Simulation summary

compound & system & theory & remark & thermochemical threshold energy at 0 K [eV] \\
\hline
gas-phase dissociative ionization e⁻ + TiCl4(NCMe) → TiCl4⁺ + MeCN + 2 e⁻ & NCMe: acetonitrile & CCSD(T)//ωB97X-D3(BJ) & not checked against measurements; some of this molecule's thresholds have a large triples correction & 11.78 \\
gas-phase dissociative ionization e⁻ + Co(CO)(NO)(NMe3) → Co(CO)(NMe3) + NO⁺ + 2 e⁻ & - & ωB97M-V//ωB97X-D3(BJ) & not checked against measurements; spin-contaminated & 10.96 \\
electron-induced cleavage of a free Co(CF3)(CO)3 molecule into neutral Co(CO)3, the CF3⁺ fragment ion and 2 outgoing electrons & - & PBE0-D3(BJ)//ωB97X-D3(BJ) & not checked against measurements; the double hybrid and the other functionals disagree; a ground state's spin is unsure & 10.88 \\
gas-phase dissociative ionization e⁻ + SnMe(NMe2)2 → SnMe(NMe2) + NMe2⁺ (rearranged) + 2 e⁻ & - & B2GP-PLYP-D3(BJ)//ωB97X-D3(BJ) & not checked against measurements & 6.74 \\
gas-phase dissociative electron attachment e⁻ + Ge(hmds)(OH) → Ge(OH)⁻ + hmds & hmds: bis(trimethylsilyl)amido & r2SCAN-D4//ωB97X-D3(BJ) & not checked against measurements & 2.98 \\
the gas-phase ion-pair formation e⁻ + Sc(NEtMe)2(OH) → Sc(NEtMe)(OH)⁻ (rearranged) + NEtMe⁺ (rearranged) + e⁻ & - & r2SCAN-D4//ωB97X-D3(BJ) & not checked against measurements & 8.38 \\
the gas-phase dissociative ionization e⁻ + YCl3(NMe3) → YCl3 + NMe3⁺ + 2 e⁻ & - & ωB97M-V//ωB97X-D3(BJ) & not checked against measurements & 9.47 \\
gas-phase dissociative electron attachment e⁻ + AlMe(acac) → Al(acac)⁻ + CH3 & acac: acetylacetonato & CCSD(T)//ωB97X-D3(BJ) & not checked against measurements & 1.16 \\
the gas-phase dissociative ionization e⁻ + AuMe3(PMe3) → AuMe3 + PMe3⁺ + 2 e⁻ & - & CCSD(T)//ωB97X-D3(BJ) & not checked against measurements & 9.70 \\
the gas-phase dissociative electron attachment e⁻ + CoCp(CO)(NCMe) → CoCp(NCMe)⁻ + CO & NCMe: acetonitrile & B2GP-PLYP-D3(BJ)//ωB97X-D3(BJ) & not checked against measurements; a ground state's spin is unsure; spin-contaminated & 0.96 \\
gas-phase ion-pair formation e⁻ + GaCl(NMe2)2 → GaCl(NMe2)⁻ + NMe2⁺ (rearranged) + e⁻ & - & ωB97M-V//ωB97X-D3(BJ) & not checked against measurements & 6.45 \\
the gas-phase dissociative electron attachment e⁻ + P(NH2)(OtBu)2 → P(OtBu)2 + NH2⁻ & - & ωB97M-V//ωB97X-D3(BJ) & not checked against measurements & 2.97 \\
the gas-phase dissociative ionization e⁻ + MnCp(CO)2(PH3) → MnCp(CO)(PH3) + CO⁺ + 2 e⁻ & - & PBE0-D3(BJ)//ωB97X-D3(BJ) & not checked against measurements; the double hybrid and the other functionals disagree; a ground state's spin is unsure & 15.91 \\
gas-phase dissociative ionization e⁻ + LaCp2H → LaCpH + Cp⁺ + 2 e⁻ & - & B2GP-PLYP-D3(BJ)//ωB97X-D3(BJ) & not checked against measurements & 12.74 \\
gas-phase ion-pair formation e⁻ + PtCl2(tmeda) → PtCl(tmeda)⁺ + Cl⁻ + e⁻ & tmeda: tetramethylethylenediamine & PBE0-D3(BJ)//ωB97X-D3(BJ) & not checked against measurements & 6.35 \\
gas-phase dissociative ionization e⁻ + AlMe3(PMe3) → AlMe3 + PMe3⁺ + 2 e⁻ & - & CCSD(T)//ωB97X-D3(BJ) & not checked against measurements & 8.76 \\
gas-phase dissociative electron attachment e⁻ + VCl3(NEt2) → VCl2(NEt2) + Cl⁻ & - & r2SCAN-D4//ωB97X-D3(BJ) & not checked against measurements; a structure keeps a stray imaginary mode & 0.17 \\
gas-phase dissociative ionization e⁻ + AsH(NEt2)2 → AsH(NEt2)⁺ + NEt2 + 2 e⁻ & - & r2SCAN-D4//ωB97X-D3(BJ) & not checked against measurements & 8.52 \\
gas-phase dissociative ionization e⁻ + PMe2(SiMe3) → PMe2⁺ + SiMe3 + 2 e⁻ & - & ωB97M-V//ωB97X-D3(BJ) & not checked against measurements & 10.90 \\
gas-phase dissociative electron attachment e⁻ + Zr(OMe)4(NCMe) → Zr(OMe)3(NCMe)⁻ + OCH3 & NCMe: acetonitrile & ωB97M-V//ωB97X-D3(BJ) & not checked against measurements & 2.64 \\
the gas-phase dissociative electron attachment e⁻ + ZrCl3(NiPr2) → ZrCl3⁻ + NiPr2 & - & r2SCAN-D4//ωB97X-D3(BJ) & not checked against measurements; a ground state's spin is unsure & 2.48 \\
gas-phase ion-pair formation e⁻ + Mn(EtCp)(OH) → Mn(EtCp)⁺ + OH⁻ + e⁻ & - & ωB97M-V//ωB97X-D3(BJ) & not checked against measurements & 9.00 \\
the gas-phase dissociative ionization e⁻ + c-C4H3F5 → C4H3F4⁺ (SMILES F[C]1CC(F)C1(F)F) + F + 2 e⁻ & parent molecule: 1,1,2,2,3-pentafluorocyclobutane & CCSD(T)//ωB97X-D3(BJ) & - & 13.68 \\
gas-phase ion-pair formation e⁻ + WCl5(NHtBu) → WCl5⁻ + NHtBu⁺ (rearranged) + e⁻ & - & B2GP-PLYP-D3(BJ)//ωB97X-D3(BJ) & not checked against measurements & 4.20 \\